DFT results

According to PBEsol on HSE06 geometries, a Cl–vacancy defect pair (Cl_{O}–Va_{O}) in monoclinic zirconium(IV) oxide (charge -2, spin 1/2, on the O site with 4 Zr at a mean 2.21 Å and the O site with 3 Zr at a mean 2.09 Å, about C1 symmetry, nucleus: Zr with 7 O at 2.06 to 2.25 Å, 3.44 Å from the atom with the most spin) (remark: hardly checked against measurements for such a metal; the orbital term is left out, and may be large; the isotropic part lacks core polarization) has an axial hyperfine parameter b of ⁹¹Zr (defined by A∥ = a + 2b) of 0.30 MHz.

At the DD-PBE0 on HSE06 geometries level, Si on Hf's site in HfZrO4 (Pc) (polar orthorhombic phase, Hf and Zr in alternate (001) planes, charge -1, spin 1/2, about C1 symmetry, nucleus: Zr with 7 O at 2.09 to 2.29 Å, 3.34 Å from the atom with the most spin) (remark: the isotropic part lacks core polarization) shows an axial hyperfine parameter b of ⁹¹Zr (defined by A∥ = a + 2b) of -0.76 MHz.